DFT results

We ran r2SCAN on monoclinic MgLiKS2 (space group #12) and found that its field gradient Vzz (K) is -2.18 ×10²¹ V/m², its field gradient's asymmetry (K) is 0.12, its quadrupole coupling size (K) is 3.17 MHz, its highest NQR line (K) is 1.59 MHz, its field gradient Vzz (Li) is 0.026 ×10²¹ V/m² and its field gradient's asymmetry (Li) is 0.04. When monoclinic NiCo8Fe2 (space group #12) is calculated with r2SCAN, the field gradient Vzz (Fe) is 1.34 ×10²¹ V/m², the field gradient's asymmetry (Fe) is 0.61, the field gradient Vzz (Ni) is -2.11 ×10²¹ V/m², the field gradient's asymmetry (Ni) is 0.39, the quadrupole coupling size (Ni) is 8.27 MHz and the highest NQR line (Ni) is 4.24 MHz. When rhombohedral CeLi8O6 (space group #148) is calculated with r2SCAN, the field gradient Vzz (Ce) is -12.4 ×10²¹ V/m², the field gradient's asymmetry (Ce) is 0.00, the field gradient Vzz (O) is -1.69 ×10²¹ V/m², the field gradient's asymmetry (O) is 0.37, the quadrupole coupling size (O) is 1.05 MHz and the highest NQR line (O) is 0.307 MHz. When cubic In3RuSc (space group #221) is calculated with r2SCAN, the field gradient Vzz (Sc) is 3.01 ×10²¹ V/m², the field gradient's asymmetry (Sc) is 0.00, the quadrupole coupling size (Sc) is 16.0 MHz, the highest NQR line (Sc) is 3.43 MHz, the field gradient Vzz (Ru) is 0.66 ×10²¹ V/m² and the field gradient's asymmetry (Ru) is 0.00. When wurtzite AlSb (space group P63mc) is calculated with r2SCAN+rVV10, the field gradient Vzz (Al) is 0.089 ×10²¹ V/m², the field gradient's asymmetry (Al) is 0.00, the quadrupole coupling size (Al) is 0.317 MHz, the highest NQR line (Al) is 0.095 MHz, the field gradient Vzz (Sb) is 1.47 ×10²¹ V/m² and the field gradient's asymmetry (Sb) is 0.00. We ran r2SCAN+rVV10 on orthorhombic V2BaK4S8 (space group #72) and found that its field gradient Vzz (Ba) is 3.31 ×10²¹ V/m², its field gradient's asymmetry (Ba) is 0.72, its quadrupole coupling size (Ba) is 18.9 MHz, its highest NQR line (Ba) is 10.2 MHz, its field gradient Vzz (V) is 1.18 ×10²¹ V/m² and its field gradient's asymmetry (V) is 0.95. When Ba2ZnGe2OS6 (space group P-421m) is calculated with r2SCAN, the field gradient Vzz (O) is 11.1 ×10²¹ V/m², the field gradient's asymmetry (O) is 0.63, the quadrupole coupling size (O) is 6.85 MHz and the highest NQR line (O) is 1.93 MHz. We ran r2SCAN on Ag2Se (space group Cmcm) and found that its field gradient Vzz (Se) is 8.59 ×10²¹ V/m² and its field gradient's asymmetry (Se) is 0.25.